Simulation summary

When cubic CsPbF3 (Pm-3m) is calculated with a fit to the RPA's screening (on r2SCAN's bands), the inverse screening length is 1.24 Å⁻¹.